DFT results

Within HSE06+D3(BJ), stannite-type CuZn2GaS4 (-1% [001] uniaxial strain) is found to have a calculated band gap E_g of 2.67 eV.